Computed values

compound	symmetry	case	functional	remark	Ir-rich equilibrium activation enthalpy of diffusion via V_Ir, with its most stable site as the zero of energy [eV]	activation energy for Ir-vacancy-mediated diffusion at equilibrium under O-rich conditions, referenced to the most stable site [eV]
IrO2	P4_2/mnm	antimony impurity atoms dissolved, chemical potentials bounded by the elemental phases or spontaneous vacancy formation, competing compounds not considered	optB86b-vdW on r²SCAN geometries	the same calculation in r2SCAN missed its lab check; this route is in doubt	7.47	4.64